DFT results

Compound & Space group & System & Functional & Remark & Result \\
\hline
Na3Mg2P5O16 & P2/c & at 600 K & r²SCAN & - & wavenumber below which vibrational modes carry 50% of the heat current 66 1/cm; wavenumber below which vibrational modes carry 90% of the heat current 536 1/cm \\
ordered Sr₀.₅Ca₀.₅F₂ & R3̄m, rhombohedral & - & r²SCAN & - & formation energy -4.23 eV per atom \\
calcium tungstate & I4₁/amd, tetragonal & - & r²SCAN & - & wavenumber of the most intense infrared band 842 1/cm; band strength A of the most intense IR absorption 1691 km/mol; ΣI_IR 3424 km/mol; highest polar longitudinal optical phonon frequency 936 1/cm \\
LaSeF & P-6m2 & - & r²SCAN & signs depend on the cell's orientation & r22 (ionic) -3.08 pm/V \\
CaNbF₇ & P2₁/m, monoclinic & temperature: 300 K & r²SCAN & - & lattice component of thermal conductivity (κl) 1.2 W/(m K); isotopically pure κph 1.2 W/(m K); lattice thermal conductivity κL for 100 nm grains 1.2 W/(m K); lattice contribution to the thermal diffusivity 0.43 mm²/s; isochoric volumetric heat capacity 2.82 MJ/(m³ K); heat-capacity-weighted anharmonic phonon linewidth as a percentage of frequency 6.8 \\
Ba₂YAg₅Se₆ & C2/m, monoclinic & - & r2SCAN+rVV10 & - & highest phonon frequency ω_max 237 1/cm; highest long-wavelength LO phonon frequency ωLO 237 1/cm; average phonon frequency 108 1/cm; equivalent Debye temperature for the first phonon frequency moment 206 K; width of the largest phonon bandgap 27 1/cm; zero-point energy correction 20.0 meV/atom \\
cubic cadmium peroxide & Pa3̄, cubic & - & r2SCAN + SOC & - & Seebeck coefficient at zero doping and T = 900 K 246 uV/K \\
ordered GaSb₀.₇₅As₀.₂₅ & I4̄2m, tetragonal & - & r2SCAN+rVV10 and r2SCAN & signs depend on the cell's orientation & piezoelectric matrix element e14 (stress-charge form) -0.24 C/m²; piezoelectric matrix element e36 (stress-charge form) -0.24 C/m² \\
Rb₂(OH)Br & P2₁/m, monoclinic & - & r2SCAN+rVV10 & - & dν/dP of the highest-wavenumber mode 0.1 cm-1/GPa; mode Grüneisen parameter γ of the highest optical phonon 0.00; minimum phonon Gruneisen parameter with a low-frequency cutoff of 50 cm-1 -0.12; bulk modulus 18 GPa \\
CdIn₂SnAs₄ & I4̄2m, tetragonal & - & HSE06 + SOC & - & intrinsic a-axis conductivity normalised by the relaxation time τ at room temperature 0.0025 ×10¹⁸ per Ω m s; intrinsic a-axis conductivity normalised by the relaxation time τ at 600 K 0.13 ×10¹⁸ per Ω m s; intrinsic a-axis conductivity normalised by the relaxation time τ at 900 K 0.56 ×10¹⁸ per Ω m s; undoped conductivity σ along lattice vector c divided by scattering time τ at room temperature 0.0028 ×10¹⁸ per Ω m s; undoped conductivity σ along lattice vector c divided by scattering time τ at 600 K 0.14 ×10¹⁸ per Ω m s; undoped conductivity σ along lattice vector c divided by scattering time τ at 900 K 0.60 ×10¹⁸ per Ω m s \\
KInTe₂ & I4/mcm, tetragonal & - & HSE06 + SOC & - & intrinsic a-axis thermopower at 900 K -420 uV/K; thermopower S (undoped, c direction, 900 K) -583 uV/K \\
VCr₂C & Cmcm, orthorhombic & - & r²SCAN & - & root-mean-square displacement of carbon atoms along a at 298 K 0.058 Å; √⟨u_b²⟩ of C at 298 K 0.078 Å; rms thermal displacement of C atoms parallel to c at 298 K 0.063 Å \\
calcium manganese pyrophosphate & P1̄, triclinic & - & HSE & - & ε_inf 2.78; real part of the refractive index 1.67; birefringence Δn 0.015; sub-bandgap reflectance 0.063; αel 11.6 Å³ per formula unit \\
double perovskite Sr₂AlSbO₆ & - & n-type carriers & HSE06 + SOC & - & Seebeck coefficient at 900 K and a carrier concentration of 1e+18 cm⁻³ -491 uV/K; Seebeck coefficient at 900 K and a carrier concentration of 1e+19 cm⁻³ -295 uV/K; Seebeck coefficient at 900 K and a carrier concentration of 1e+20 cm⁻³ -123 uV/K \\
thallium lead iodide & Cmcm, orthorhombic & - & r2SCAN + SOC & - & intrinsic a-axis conductivity normalised by the relaxation time τ at 900 K 0.00024 ×10¹⁸ per Ω m s; conductivity-to-relaxation-time ratio (undoped, b direction, 900 K) 0.00011 ×10¹⁸ per Ω m s; undoped conductivity σ along lattice vector c divided by scattering time τ at 900 K 0.00016 ×10¹⁸ per Ω m s \\
MgHgS2 & P3m1 & - & r²SCAN & - & mean force-constant self-term for Mg 102 N/m; mean force-constant self-term for Hg 72 N/m; mean force-constant self-term for S 117 N/m \\